First-principles data

compound; space group; system; theory; remark; result
CuF2MoO3; P21/m, no. 11; temp. 300 K; r2SCAN; -; "50% thermal conductivity accumulation frequency at 100 nm grain size 103 cm⁻¹; 90% thermal conductivity accumulation frequency at 100 nm grain size 612 cm⁻¹"
Ag3PO4 (silver phosphate); I-42m, no. 121; holes in the valence band; HSE06 + spin-orbit coupling; -; "peak thermoelectric power factor per relaxation time at 300 K 19 ×10¹⁰ W/(m K² s); peak thermoelectric power factor per relaxation time at 600 K 41 ×10¹⁰ W/(m K² s); peak thermoelectric power factor per relaxation time at 900 K 52 ×10¹⁰ W/(m K² s)"
ε-magnesium hydroxyphosphate; -; -; r2SCAN; -; "per-axis rms displacement of Mg atoms from equilibrium at 0 K 0.051 Å; per-axis rms displacement of H atoms from equilibrium at 0 K 0.142 Å; per-axis rms displacement of P atoms from equilibrium at 0 K 0.039 Å; per-axis rms displacement of O atoms from equilibrium at 0 K 0.058 Å"
GeNiTi; Pnma, no. 62; -; r2SCAN; may be too low, without LO-TO splitting; ω_max 319 cm⁻¹
Co2InSm; Pmma, no. 51; -; PBEsol; -; room-temperature resistivity 180.0 μΩ·cm
La2Ti4O11; C2/c; at 300 K; r2SCAN; -; "a-axis κ_ph within one 100 nm crystallite 1.7 W/m-K; κ_L along b in a single 100 nm grain 2.5 W/m-K; lattice thermal conductivity along the c axis within a single 100 nm grain 2.3 W/m-K"
Ge2La6RuS14; P3, no. 143; -; r2SCAN; -; "Frohlich coupling strength for holes 8.04; mean energy of the longitudinal polar phonons 28 meV"
Ag2SeO4 (silver selenate); Fddd, no. 70; Se 3d5/2 photoelectron line; HSE06; -; E_B measured from E_VBM 57.26 eV